DFT results

PtGeO4 [I41md]
functional: r2SCAN meta-GGA
net magnetic moment μ: 0.00 μ_B/atom